We ran r2SCAN on the AlN(10-14) surface (No. 186) (B4 (wurtzite-type), 18.1 Å slab, 1×1 relaxation cell, cleavage plane between layers 0.38 Å apart, Al on top at both surfaces, one face, N atom lying 0.75 Å under the top atom) (remark: the clean faces are a reconstruction, which may need heat to form; may depend on the slab's thickness) and found that its outward displacement from the ideal bulk position is -0.03 Å, its in-plane shift Δr∥ from the bulk lattice site is 0.03 Å, its Bader effective charge Q is -2.35 e, its nearest N–Al separation is 1.782 Å and its on-site magnetic moment m is 0.00 Bohr magnetons.
When an O atom (bonded to 1 Ga and 3 Zn; 3.61 Å from the defect) at an O vacancy with one H 2.9 Å away (charge -1; as H on metal; the missing O was bonded to 1 Ga and 2 Zn; the metals nearest to the vacant site are Ga at 1.5 Å, Zn at 1.7 Å, Zn at 1.8 Å, Zn at 2.7 Å and Ga at 3.3 Å) in non-crystalline In–Ga–Zn oxide with [In]:[Ga]:[Zn] = 1:3:6 is calculated with r2SCAN (remark: such values missed their lab check; a learned potential made the glass; metals trap two of the electrons, and in HSE06 such forms are almost never as stable as charge +1; the sign means little, as η is near 1), the ¹⁷O C_Q is 1.30 MHz and the EFG tensor asymmetry is 0.95.
When a surface Zr atom (bonded to 6 O, and to N of the adsorbate; 1.5 Å below the adsorbate-free surface's top heavy atom) beside intact adsorbed HNMe2 on hydroxylated monoclinic ZrO2(-111), with 4.5 bridging OH per nm² (coverage 0.75 per nm²) is calculated with HSE06 ΔSCF on r2SCAN+rVV10 geometries (remark: its lab check passed, but had no case like this; its calibration, in a metal, may not carry over; less sure for a transition metal in a compound), the BE(Zr 3d5/2) relative to E_vac of the surface prior to adsorption (single-line experimental calibration) is 185.85 eV.
We ran r2SCAN molecular dynamics on the recoil ejection of F from the surface of F-for-OH exchanged (1.7 nm⁻²) reconstructed amorphous InGaZnO4 with OH (single trajectory, F bonded to 1 surface In atom and 0.55 Å lower than the highest atom, given 5.819 eV of kinetic energy along the outward normal, 1.16 nm² supercell, T = 0 K) (remark: the fragment may still share charge with the slab where its flight was stopped; a learned potential made the glass) and found that its atomic-sphere-projected spin magnetic moment of the fluorine at 7.16 fs into the trajectory is 0.00 Bohr magnetons, its atomic-sphere-projected spin magnetic moment of the fluorine at 15.04 fs into the trajectory is 0.00 Bohr magnetons, its atomic-sphere-projected spin magnetic moment of the fluorine at 22.36 fs into the trajectory is 0.00 Bohr magnetons, its atomic-sphere-projected spin magnetic moment of the fluorine at 32.86 fs into the trajectory is 0.00 Bohr magnetons, its atomic-sphere-projected spin magnetic moment of the fluorine at 43.36 fs into the trajectory is 0.25 Bohr magnetons and its atomic-sphere-projected spin magnetic moment of the fluorine at 55.36 fs into the trajectory is 0.35 Bohr magnetons.
When the homogeneous gas-phase protolytic reaction between Ru(NH2)F4 and NH3 producing Ru(NH2)2F3 and HF is calculated with PBE0-D3(BJ)//ωB97X-D3(BJ) (remark: the same calculation in ωB97M-V missed its lab check on activation energies), the enthalpy barrier at 298 K with respect to the free reactants on the doublet potential energy surface is -41.6 kJ/mol.
We ran r2SCAN+rVV10 on the etch step *GeF + HCl(g) → *GeF-Cl + H (on 1 O) (HCl splitting its H-Cl bond) on fluorinated rutile GeO2(110), with 5.6 terminal F and 5.6 bridging F per nm² (1.07 nm² cell) (remark: other bonds change too; sensitive to the slab's thickness) and found that its change in the slab's outward dipole per simulation cell on going from the unreacted surface to the saddle point is 0.35 e Å.
When C on B's site next to O on N's site in BN (F-43m) (charge +1, spin 1/2, about C3v symmetry, nucleus: N with 1 C at 1.44 Å and 3 B at 1.58 to 1.60 Å, 1.44 Å from the atom with the most spin, mean of 3 alike) is calculated with PBEsol on HSE06 geometries, the a_iso(¹⁴N) is -4.41 MHz, the dipolar hyperfine coupling T of ¹⁴N (A∥ = A_iso + 2T) is 1.97 MHz, the ¹⁴N nuclear quadrupole coupling constant is 2.30 MHz and the integrated spin magnetization in the atom's Voronoi volume is 0.026 electrons.
When the gas-phase dissociative electron attachment e⁻ + SbMe2(NHtBu) → SbMe2 + NHtBu⁻ is calculated with r2SCAN-D4//ωB97X-D3(BJ) (remark: not checked against measurements), the 0 K thermochemical limit for the reaction is 1.69 eV.